- Cs3K3HgF8 in R-3m: DFT-r2SCAN density-of-states mass of conduction electrons 0.88 m₀, effective density of states at the conduction band edge at 300 K 2.1e+19 cm^-3, spacing of the two lowest CBs 1.97 eV, density-of-states mass m_d* for holes 33 m₀, hole effective density of states (Nv) at 300 K 4.8e+21 cm^-3, valence-band separation E_v1 − E_v2 0.00 eV
- Lu₂GeO₅ in Pnma: DFT-r2SCAN density-of-states mass of conduction electrons 0.41 m₀, effective density of states at the conduction band edge at 300 K 6.6e+18 cm^-3, spacing of the two lowest CBs 0.69 eV, effective hole mass 3.0 m₀, density-of-states mass m_d* for holes 9.8 m₀, hole effective density of states (Nv) at 300 K 7.7e+20 cm^-3
- Cs₃Sr₂SnBr₉ in P-3m1: r²SCAN+rVV10 density-of-states mass of conduction electrons 0.74 m₀, effective density of states at the conduction band edge at 300 K 1.6e+19 cm^-3, spacing of the two lowest CBs 0.25 eV, effective hole mass 5.3 m₀, density-of-states mass m_d* for holes 7.6 m₀, hole effective density of states (Nv) at 300 K 5.3e+20 cm^-3
- Bi₂(SO₄)₃ in P2₁/c: DFT-r2SCAN density-of-states mass of conduction electrons 2.2 m₀, effective density of states at the conduction band edge at 300 K 8.1e+19 cm^-3, spacing of the two lowest CBs 0.01 eV, effective hole mass 5.0 m₀, density-of-states mass m_d* for holes 4.6 m₀, hole effective density of states (Nv) at 300 K 2.5e+20 cm^-3
- Cd(BrO3)2·2H2O in P212121: r²SCAN+rVV10 density-of-states mass of conduction electrons 5.1 m₀, effective density of states at the conduction band edge at 300 K 2.9e+20 cm^-3, spacing of the two lowest CBs 0.00 eV, effective hole mass 25 m₀, density-of-states mass m_d* for holes 16 m₀, hole effective density of states (Nv) at 300 K 1.7e+21 cm^-3
- AgGe₂BO₆ in C2/c: DFT-r2SCAN density-of-states mass of conduction electrons 0.40 m₀, effective density of states at the conduction band edge at 300 K 6.3e+18 cm^-3, spacing of the two lowest CBs 1.56 eV, effective hole mass 17 m₀, density-of-states mass m_d* for holes 24 m₀, hole effective density of states (Nv) at 300 K 2.9e+21 cm^-3
- Mn(HF₂)₂ in Fddd: r²SCAN+U density-of-states mass of conduction electrons 0.53 m₀, effective density of states at the conduction band edge at 300 K 9.8e+18 cm^-3, ΔE to next CB (same spin) 0.76 eV, effective hole mass 3.7 m₀, density-of-states mass m_d* for holes 4.6 m₀, hole effective density of states (Nv) at 300 K 2.4e+20 cm^-3
- SrAl2(SeO3)4 in P-1: DFT-r2SCAN density-of-states mass of conduction electrons 5.2 m₀, effective density of states at the conduction band edge at 300 K 3e+20 cm^-3, spacing of the two lowest CBs 0.00 eV, effective hole mass 8.5 m₀, density-of-states mass m_d* for holes 6.0 m₀, hole effective density of states (Nv) at 300 K 3.7e+20 cm^-3
- KNpVBr₆ in P-31c: r²SCAN+U+rVV10 density-of-states mass of conduction electrons 18 m₀, effective density of states at the conduction band edge at 300 K 1.9e+21 cm^-3, ΔE to next CB (same spin) 0.00 eV, density-of-states mass m_d* for holes 16 m₀, hole effective density of states (Nv) at 300 K 1.6e+21 cm^-3, energy separation to the next valence band of the same spin 0.00 eV
- Pb₃Se₂Cl₂ in C2/m: r²SCAN+rVV10 density-of-states mass of conduction electrons 0.57 m₀, effective density of states at the conduction band edge at 300 K 1.1e+19 cm^-3, spacing of the two lowest CBs 0.86 eV, effective hole mass 0.42 m₀, density-of-states mass m_d* for holes 0.96 m₀, hole effective density of states (Nv) at 300 K 2.4e+19 cm^-3
- Tl3Cd2VF9 in P-3m1: r²SCAN+U density-of-states mass of conduction electrons 0.81 m₀, effective density of states at the conduction band edge at 300 K 1.8e+19 cm^-3, ΔE to next CB (same spin) 0.91 eV, exchange splitting between the conduction band minima of the two spin channels 0.05 eV, density-of-states mass m_d* for holes 35 m₀, hole effective density of states (Nv) at 300 K 5.2e+21 cm^-3
- BaBiAuTe₃ in P2₁/m: r²SCAN+rVV10 density-of-states mass of conduction electrons 0.58 m₀, effective density of states at the conduction band edge at 300 K 1.1e+19 cm^-3, spacing of the two lowest CBs 0.26 eV, effective hole mass 0.80 m₀, density-of-states mass m_d* for holes 2.6 m₀, hole effective density of states (Nv) at 300 K 1e+20 cm^-3
- Cs₃Y₂USe₆ in C2/m: r²SCAN+rVV10 density-of-states mass of conduction electrons 0.88 m₀, effective density of states at the conduction band edge at 300 K 2.1e+19 cm^-3, ΔE to next CB (same spin) 0.01 eV, effective hole mass 23 m₀, density-of-states mass m_d* for holes 12 m₀, hole effective density of states (Nv) at 300 K 1.1e+21 cm^-3
- Ag2CdSiSe2S2 in Fmm2: DFT-r2SCAN density-of-states mass of conduction electrons 0.17 m₀, effective density of states at the conduction band edge at 300 K 1.8e+18 cm^-3, spacing of the two lowest CBs 1.67 eV, effective hole mass 0.90 m₀, density-of-states mass m_d* for holes 1.5 m₀, hole effective density of states (Nv) at 300 K 4.7e+19 cm^-3
- KCu₂ICl₂ in P2₁/m: r²SCAN+rVV10 density-of-states mass of conduction electrons 0.42 m₀, effective density of states at the conduction band edge at 300 K 6.8e+18 cm^-3, spacing of the two lowest CBs 1.20 eV, effective hole mass 7.8 m₀, density-of-states mass m_d* for holes 9.4 m₀, hole effective density of states (Nv) at 300 K 7.2e+20 cm^-3
- CH₄EuNaO₇P₂ in P2₁/c: r²SCAN+rVV10 density-of-states mass of conduction electrons 16 m₀, effective density of states at the conduction band edge at 300 K 1.6e+21 cm^-3, ΔE to next CB (same spin) 0.00 eV, exchange splitting between the conduction band minima of the two spin channels 3.88 eV, effective hole mass 39 m₀, density-of-states mass m_d* for holes 13 m₀
- Fr2MoCl6 in Fm-3m: r²SCAN+U+rVV10 density-of-states mass of conduction electrons 5.1 m₀, effective density of states at the conduction band edge at 300 K 2.9e+20 cm^-3, ΔE to next CB (same spin) 2.17 eV, exchange splitting between the conduction band minima of the two spin channels 1.19 eV, effective hole mass 4.9 m₀, density-of-states mass m_d* for holes 5.4 m₀
- C₂₄H₂₂Cl₂N₄O₆ in P-1: r²SCAN+rVV10 density-of-states mass of conduction electrons 15 m₀, effective density of states at the conduction band edge at 300 K 1.5e+21 cm^-3, spacing of the two lowest CBs 1.02 eV, effective hole mass 9.1 m₀, density-of-states mass m_d* for holes 8.8 m₀, hole effective density of states (Nv) at 300 K 6.6e+20 cm^-3
- ZrPN₃ in C2/c: DFT-r2SCAN density-of-states mass of conduction electrons 1.7 m₀, effective density of states at the conduction band edge at 300 K 5.5e+19 cm^-3, spacing of the two lowest CBs 0.22 eV, effective hole mass 1.4 m₀, density-of-states mass m_d* for holes 1.7 m₀, hole effective density of states (Nv) at 300 K 5.6e+19 cm^-3
- Ba₃SrMg₄F₁₆ in Cm: DFT-r2SCAN density-of-states mass of conduction electrons 0.56 m₀, effective density of states at the conduction band edge at 300 K 1e+19 cm^-3, spacing of the two lowest CBs 1.13 eV, effective hole mass 9.1 m₀, density-of-states mass m_d* for holes 11 m₀, hole effective density of states (Nv) at 300 K 9.1e+20 cm^-3
- TlCeP₂Se₆ in P2₁/c: r²SCAN+rVV10 density-of-states mass of conduction electrons 17 m₀, effective density of states at the conduction band edge at 300 K 1.8e+21 cm^-3, ΔE to next CB (same spin) 0.00 eV, exchange splitting between the conduction band minima of the two spin channels 0.60 eV, density-of-states mass m_d* for holes 21 m₀, hole effective density of states (Nv) at 300 K 2.4e+21 cm^-3
- SrErInCl₆ in P-31c: r²SCAN+rVV10 density-of-states mass of conduction electrons 3.5 m₀, effective density of states at the conduction band edge at 300 K 1.6e+20 cm^-3, spacing of the two lowest CBs 0.07 eV, effective hole mass 1.0 m₀, density-of-states mass m_d* for holes 0.99 m₀, hole effective density of states (Nv) at 300 K 2.5e+19 cm^-3
- Li₆FeO₄ in P4₂/nmc: r²SCAN+U density-of-states mass of conduction electrons 0.39 m₀, effective density of states at the conduction band edge at 300 K 6.2e+18 cm^-3, ΔE to next CB (same spin) 1.30 eV, exchange splitting between the conduction band minima of the two spin channels 0.34 eV, effective hole mass 9.8 m₀, density-of-states mass m_d* for holes 6.3 m₀
- Ca₃Fe₄Mo₆O₂₄ in P-1: r²SCAN+U density-of-states mass of conduction electrons 7.0 m₀, effective density of states at the conduction band edge at 300 K 4.6e+20 cm^-3, ΔE to next CB (same spin) 0.02 eV, exchange splitting between the conduction band minima of the two spin channels 0.01 eV, effective hole mass 5.2 m₀, density-of-states mass m_d* for holes 2.9 m₀